## single Co adatom at an A step (with a square microfacet) of Os(0001)
DFT (PBEsol) results
energy change for attachment to the step from the lower terrace, relative to the terrace site: -1.157 eV

## a single Au adatom at a close-packed step of Ir(100)
RPBE results
energy change for attachment to the step from the lower terrace, relative to the terrace site: -0.036 eV

## single Cr adatom at an A step (with a square microfacet) of Pd(111)
RPBE results
remark: the slab's magnetism may be an artefact
energy change for attachment to the step from the lower terrace, relative to the terrace site: -0.838 eV

## single Ir adatom at an A step (with a square microfacet) of Pt(111)
r²SCAN+rVV10 results
remark: functionals disagree on its spin; the slab's magnetism may be an artefact
energy change for attachment to the step from the lower terrace, relative to the terrace site: -1.449 eV